- YInAl2O6 (R32): PBEsol effective mass of electrons 0.35 m0
- Ga4Te2SeS (Cm): PBEsol (remark: doubtful) effective mass of electrons 0.15 m0
- BaSrOS (P4/mmm): MS2 (remark: doubtful) effective mass of electrons 0.47 m0
- Sc2PbSnO6 (R3), [1-100]–[11-20] shear strain: +4.5%: PBEsol effective mass of electrons 0.76 m0
- magnesium metagermanate (C2/m), biaxial ε_∥ = +2%, (001) plane: PBEsol effective mass of electrons 0.34 m0
- hexagonal lanthanum oxide (P-3m1), uniaxial strain ε = +2% along [1-100]: PBEsol (remark: doubtful) effective mass of electrons 1.41 m0
- BAlN2 (P-4m2): PBEsol effective mass of electrons 0.43 m0
- Mg4SSe2Te (Pmm2): PBEsol effective mass of electrons 0.21 m0
- Zr3Si3N8 (R-3m): PBEsol effective mass of electrons 0.51 m0
- Ca5CdO6 (Cm), [100] axis strained by +1.5%, remaining dimensions unchanged: PBE effective mass of electrons 0.43 m0
- In5GaAl2N8 (Cm): PBEsol effective mass of electrons 0.09 m0
- ordered In0.375Ga0.625N (Pm): r2SCAN effective mass of electrons 0.13 m0
- ordered Ba0.5Ca0.5H2 (Pmn21): PBE+D3(BJ) effective mass of electrons 1.03 m0
- PbCdF4 (P4/mmm), uniaxial strain ε = -1.5% along [110]: PBE effective mass of electrons 0.49 m0
- ScAl2BN4 (Cm): PBE+D3(BJ) (remark: doubtful) effective mass of electrons 1.23 m0
- WMoS2Te2 (Cm), +1.5% biaxial strain in the (100) plane, other dimensions held: r2SCAN effective mass of electrons 0.56 m0
- ordered Ge0.5Sn0.5S2 (I-4): LDA (remark: doubtful: it relaxed to a cell whose proportions differ from the given one's by over 8%) effective mass of electrons 0.27 m0
- HfTi3O8 (C2/m): WC (remark: doubtful) effective mass of electrons 0.92 m0
- SbAsTa2O8 (P1): r2SCAN effective mass of electrons 1.43 m0
- potassium disilicate (I41/a), biaxial ε_∥ = -1%, (110) plane: PBEsol effective mass of electrons 0.52 m0
- ordered ZrS0.5Se1.5, freestanding sheet: rev-vdW-DF2 (remark: doubtful) effective mass of electrons 0.42 m0
- SrAl2SnO6 (I-42m): PBE+D3 effective mass of electrons 0.33 m0
- ScPb2TaO6 (Pmm2), -2% uniaxial strain along [001]: r2SCAN effective mass of electrons 0.34 m0
- KNaZn2F6 (Fm-3m), +3% uniaxial strain along [001]: PW91 effective mass of electrons 0.46 m0